Calculations on trigonal In3BN4 (space group P3m1) with GW (G0W0@PBE) yield a calculated band gap of 0.50 eV.
With DFT (PBEsol), we obtain for Sr2TiMnO6 (space group P4/mmm) (+1.6% biaxial strain in the (001) plane, other dimensions held) (remark: not the ground state) a calculated band gap of 0.00 eV.
Calculations on Sn2CSi5 (space group Cmm2) (-3% uniaxial strain along [100]) with r2SCAN meta-GGA yield a calculated band gap of 0.00 eV.
Calculations on orthorhombic In3AlSb4 (space group Pmm2) (biaxially strained by +1.5% in the (100) plane) with DFT (PBEsol) yield a calculated band gap of 0.00 eV.